{"compound": "amorphous In-Zn-O with In:Zn = 1:1", "system": "Zn atom (bonded to 4 O; 2.75 Å from the defect) at interstitial H (charge +1; as a hydroxyl; nearest metals Zn at 2.3 Å, Zn at 2.5 Å, In at 2.7 Å, Zn at 2.7 Å and In at 2.9 Å)", "method": "DFT (r2SCAN)", "remark": "such values missed their lab check; a learned potential made the glass; includes a lasting rearrangement of the glass", "⁶⁷Zn quadrupole coupling C_Q (eQV_zz/h) [MHz]": -21.8, "quadrupole asymmetry parameter η": 0.72}
{"compound": "amorphous Ga-Zn-O with Ga:Zn = 1:5", "system": "Zn atom (bonded to 3 O and 1 H; to 4 O without the defect; 2.12 Å from the defect) at an O vacancy holding one H (charge +1; as H on metal; the missing O was bonded to 1 Ga and 3 Zn; nearest metals Zn at 1.5 Å, Zn at 2.1 Å, Zn at 2.1 Å, Ga at 2.4 Å and Zn at 3.4 Å)", "method": "DFT (r2SCAN)", "remark": "such values missed their lab check; a learned potential made the glass", "⁶⁷Zn quadrupole coupling C_Q (eQV_zz/h) [MHz]": 41.2, "quadrupole asymmetry parameter η": 0.30}
{"compound": "amorphous In-Zn-O with In:Zn = 1:2", "system": "Zn atom (bonded to 4 O; 2.45 Å from the defect) at interstitial H (charge +1; as a hydroxyl; nearest metals Zn at 2.4 Å, Zn at 2.6 Å, Zn at 2.6 Å, In at 2.7 Å and Zn at 2.8 Å)", "method": "DFT (r2SCAN)", "remark": "such values missed their lab check; a learned potential made the glass; the sign means little, as η is near 1", "⁶⁷Zn quadrupole coupling C_Q (eQV_zz/h) [MHz]": -21.3, "quadrupole asymmetry parameter η": 0.91}
{"compound": "a-InGaZnO4 obtained at a quenching rate of 270 K ps⁻¹", "system": "Zn atom (bonded to 4 O at 1.92 to 2.15 Å), sample 1, generated by quenching, no defect introduced", "method": "HSE06 on r2SCAN geometries", "remark": "such values missed their lab check; a learned potential made the glass", "⁶⁷Zn quadrupole coupling C_Q (eQV_zz/h) [MHz]": 27.9}